DFT results

| formula | space group | case | theory | result |
|---|---|---|---|---|
| NaLaHf2O6 | P4/mmm | - | SevenNet-0 (machine-learned potential) | minimum optical phonon frequency ω_min at the Γ point (imaginary modes negative) -64.95 cm-1 |
| BaMgS2 | R-3m | on the lattice of SrMgS2 | PBE | minimum optical phonon frequency ω_min at the Γ point (imaginary modes negative) 128.1 cm-1; average high-frequency dielectric constant 5.872; polarization-averaged long-wavelength refractive index 2.423; birefringence Δn (n_e − n_o) 0.076 |